A surface Mo atom (bonded to 10 Mo, and to O of the adsorbate; 0.1 Å above the adsorbate-free surface's top heavy atom; one of 2 alike) beside intact adsorbed butanal on clean (110) surface of molybdenum (θ = 0.89 nm⁻²) was studied in RPBE ΔSCF on r2SCAN+rVV10 geometries (remark: its lab check passed, but had no case like this), where its Mo 3d5/2 core-electron binding energy (CEBE) from E$_F$ on a scale anchored to one measured line equals 227.84 eV and its XPS chemical shift of Mo 3d5/2 from the substrate component equals -0.05 eV.